According to scalar-relativistic ωB97M-V, a free pair of neutral helium and mercury atoms (lowest electronic state found, relative to the separate atoms) (remark: not checked against measurements) has an interaction energy at a separation of 0.1 Å of 9735.5 eV, an interaction energy at a separation of 0.125 Å of 6630.1 eV, an interaction energy at a separation of 0.15 Å of 4715.2 eV, an interaction energy at a separation of 0.2 Å of 2616.3 eV, an interaction energy at a separation of 0.25 Å of 1610.2 eV and an interaction energy at a separation of 0.3 Å of 1066.1 eV. At the scalar-relativistic Hartree-Fock level, an isolated pair of neutral Ag and I atoms (lowest electronic state found, relative to the separate atoms) (remark: not checked against measurements) shows an interaction energy at a separation of 0.8 Å of 709.5 eV, an interaction energy at a separation of 0.9 Å of 455.1 eV, an interaction energy at a separation of 1 Å of 290.9 eV, an interaction energy at a separation of 1.1 Å of 184.4 eV, an interaction energy at a separation of 1.2 Å of 117.6 eV and an interaction energy at a separation of 1.3 Å of 75.67 eV. At the scalar-relativistic r²SCAN level, a free pair of neutral selenium and rhenium atoms (lowest electronic state found, relative to the separate atoms) (remark: not checked against measurements) shows an interaction energy at a separation of 0.8 Å of 516.7 eV and an interaction energy at a separation of 0.9 Å of 317.5 eV. According to scalar-relativistic MP2, a free pair of neutral manganese and osmium atoms (lowest electronic state found, relative to the separate atoms) (remark: not checked against measurements; lacks spin-orbit coupling, which matters here; far from CCSD(T), as second order isn't enough) has an interaction energy at a separation of 1.3 Å of 22.98 eV and an interaction energy at a separation of 1.4 Å of 11.24 eV. At the scalar-relativistic Hartree-Fock level, an isolated pair of neutral Cl and Pt atoms (lowest electronic state found, relative to the separate atoms) (remark: not checked against measurements) shows an interaction energy at a separation of 0.7 Å of 606.7 eV, an interaction energy at a separation of 0.8 Å of 365.2 eV and an interaction energy at a separation of 0.9 Å of 221.5 eV. According to scalar-relativistic r²SCAN, an isolated pair of neutral Na and Rb atoms (lowest electronic state found, relative to the separate atoms) (remark: not checked against measurements) has an interaction energy at a separation of 1.1 Å of 56.73 eV, an interaction energy at a separation of 1.2 Å of 40.43 eV, an interaction energy at a separation of 1.3 Å of 28.79 eV, an interaction energy at a separation of 1.4 Å of 20.40 eV, an interaction energy at a separation of 1.5 Å of 14.41 eV and an interaction energy at a separation of 1.6 Å of 10.20 eV. According to scalar-relativistic ωB97M-V, a free pair of neutral germanium and platinum atoms (lowest electronic state found, relative to the separate atoms) (remark: not checked against measurements) has an interaction energy at a separation of 0.8 Å of 509.4 eV and an interaction energy at a separation of 0.9 Å of 312.1 eV. At the scalar-relativistic r²SCAN level, a free pair of neutral boron and silicon atoms (lowest electronic state found, relative to the separate atoms) (remark: not checked against measurements) shows an interaction energy at a separation of 1.3 Å of 4.037 eV, an interaction energy at a separation of 1.4 Å of 1.000 eV, an interaction energy at a separation of 1.5 Å of -0.943 eV and an interaction energy at a separation of 1.6 Å of -2.381 eV. According to scalar-relativistic PBE0, a free pair of neutral nitrogen and thallium atoms (lowest electronic state found, relative to the separate atoms) (remark: not checked against measurements) has an interaction energy at a separation of 0.2 Å of 8914.5 eV, an interaction energy at a separation of 0.25 Å of 5540.4 eV, an interaction energy at a separation of 0.3 Å of 3608.1 eV, an interaction energy at a separation of 0.35 Å of 2430.8 eV, an interaction energy at a separation of 0.4 Å of 1700.6 eV and an interaction energy at a separation of 0.45 Å of 1226.6 eV. According to scalar-relativistic CCSD(T), the Sc + Sc system (two neutral atoms in free space) (lowest electronic state found, relative to the separate atoms) (remark: not checked against measurements) has an interaction energy at a separation of 0.25 Å of 5384.7 eV, an interaction energy at a separation of 0.3 Å of 3537.5 eV, an interaction energy at a separation of 0.35 Å of 2414.4 eV, an interaction energy at a separation of 0.4 Å of 1692.0 eV, an interaction energy at a separation of 0.45 Å of 1221.3 eV and an interaction energy at a separation of 0.5 Å of 909.3 eV. According to scalar-relativistic ωB97M-V, an isolated pair of neutral Ar and Rh atoms (lowest electronic state found, relative to the separate atoms) (remark: not checked against measurements) has an interaction energy at a separation of 0.6 Å of 840.0 eV, an interaction energy at a separation of 0.7 Å of 507.8 eV, an interaction energy at a separation of 0.8 Å of 302.2 eV, an interaction energy at a separation of 0.9 Å of 181.5 eV, an interaction energy at a separation of 1 Å of 112.5 eV and an interaction energy at a separation of 1.1 Å of 71.97 eV. At the scalar-relativistic ωB97M-V level, a free pair of neutral argon and copper atoms (lowest electronic state found, relative to the separate atoms) (remark: not checked against measurements) shows an interaction energy at a separation of 1.1 Å of 45.75 eV, an interaction energy at a separation of 1.2 Å of 29.73 eV, an interaction energy at a separation of 1.3 Å of 19.16 eV, an interaction energy at a separation of 1.4 Å of 12.25 eV, an interaction energy at a separation of 1.5 Å of 7.800 eV and an interaction energy at a separation of 1.6 Å of 4.963 eV. According to scalar-relativistic r²SCAN, an isolated pair of neutral Cl and Au atoms (lowest electronic state found, relative to the separate atoms) (remark: not checked against measurements) has an interaction energy at a separation of 0.7 Å of 622.8 eV, an interaction energy at a separation of 0.8 Å of 372.4 eV, an interaction energy at a separation of 0.9 Å of 224.7 eV, an interaction energy at a separation of 1 Å of 138.2 eV, an interaction energy at a separation of 1.1 Å of 86.31 eV and an interaction energy at a separation of 1.2 Å of 54.11 eV. According to scalar-relativistic PBE0, a free pair of neutral bromine and xenon atoms (lowest electronic state found, relative to the separate atoms) (remark: not checked against measurements) has an interaction energy at a separation of 1.3 Å of 79.26 eV, an interaction energy at a separation of 1.4 Å of 55.17 eV, an interaction energy at a separation of 1.5 Å of 38.51 eV, an interaction energy at a separation of 1.6 Å of 27.06 eV, an interaction energy at a separation of 1.8 Å of 13.54 eV and an interaction energy at a separation of 2 Å of 6.597 eV. At the scalar-relativistic LDA level, an isolated pair of neutral Ca and Lu atoms (lowest electronic state found, relative to the separate atoms) (remark: not checked against measurements) shows an interaction energy at a separation of 2.2 Å of 1.123 eV, an interaction energy at a separation of 2.4 Å of 0.293 eV, an interaction energy at a separation of 2.6 Å of -0.270 eV and an interaction energy at a separation of 2.8 Å of -0.554 eV. At the scalar-relativistic LDA level, an isolated pair of neutral Al and Ba atoms (lowest electronic state found, relative to the separate atoms) (remark: not checked against measurements) shows an interaction energy at a separation of 1.2 Å of 69.80 eV, an interaction energy at a separation of 1.3 Å of 49.24 eV, an interaction energy at a separation of 1.4 Å of 34.36 eV, an interaction energy at a separation of 1.5 Å of 23.81 eV, an interaction energy at a separation of 1.6 Å of 16.43 eV and an interaction energy at a separation of 1.8 Å of 7.702 eV. According to scalar-relativistic ωB97M-V, an isolated pair of neutral In and Bi atoms (lowest electronic state found, relative to the separate atoms) (remark: not checked against measurements) has an interaction energy at a separation of 0.4 Å of 8845.3 eV, an interaction energy at a separation of 0.45 Å of 6210.8 eV, an interaction energy at a separation of 0.5 Å of 4516.8 eV, an interaction energy at a separation of 0.6 Å of 2554.6 eV, an interaction energy at a separation of 0.7 Å of 1488.3 eV and an interaction energy at a separation of 0.8 Å of 897.3 eV. According to scalar-relativistic CCSD(T), a free pair of neutral cobalt and tin atoms (lowest electronic state found, relative to the separate atoms) (remark: not checked against measurements; less sure, as one determinant describes the pair poorly) has an interaction energy at a separation of 1.2 Å of 64.13 eV, an interaction energy at a separation of 1.8 Å of 2.725 eV, an interaction energy at a separation of 2 Å of -0.240 eV and an interaction energy at a separation of 2.2 Å of -1.281 eV. According to scalar-relativistic ωB97M-V, a free pair of neutral copper and tin atoms (lowest electronic state found, relative to the separate atoms) (remark: not checked against measurements) has an interaction energy at a separation of 1.3 Å of 39.36 eV, an interaction energy at a separation of 1.4 Å of 24.67 eV, an interaction energy at a separation of 1.5 Å of 15.33 eV, an interaction energy at a separation of 1.6 Å of 9.205 eV, an interaction energy at a separation of 1.8 Å of 2.395 eV and an interaction energy at a separation of 2 Å of -0.500 eV. According to scalar-relativistic MP2, a free pair of neutral cobalt and copper atoms (lowest electronic state found, relative to the separate atoms) (remark: not checked against measurements) has an interaction energy at a separation of 0.6 Å of 632.8 eV, an interaction energy at a separation of 0.7 Å of 361.2 eV, an interaction energy at a separation of 1.1 Å of 47.90 eV, an interaction energy at a separation of 1.2 Å of 28.35 eV, an interaction energy at a separation of 1.3 Å of 17.73 eV and an interaction energy at a separation of 1.5 Å of 6.441 eV. At the scalar-relativistic r²SCAN level, an isolated pair of neutral Be and Hf atoms (lowest electronic state found, relative to the separate atoms) (remark: not checked against measurements; lacks spin-orbit coupling, which matters here) shows an interaction energy at a separation of 2.2 Å of -0.873 eV. According to scalar-relativistic LDA, a free pair of neutral gallium and rhenium atoms (lowest electronic state found, relative to the separate atoms) (remark: not checked against measurements; lacks spin-orbit coupling, which matters here) has an interaction energy at a separation of 1.6 Å of 9.205 eV, an interaction energy at a separation of 1.8 Å of 1.711 eV, an interaction energy at a separation of 2 Å of -1.219 eV and an interaction energy at a separation of 2.2 Å of -2.053 eV. According to scalar-relativistic Hartree-Fock, a free pair of neutral ruthenium and platinum atoms (lowest electronic state found, relative to the separate atoms) (remark: not checked against measurements) has an interaction energy at a separation of 0.9 Å of 417.3 eV and an interaction energy at a separation of 1 Å of 252.0 eV. According to scalar-relativistic MP2, an isolated pair of neutral Kr and Ag atoms (lowest electronic state found, relative to the separate atoms) (remark: not checked against measurements; less sure, as one determinant describes the pair poorly) has an interaction energy at a separation of 0.6 Å of 1392.1 eV.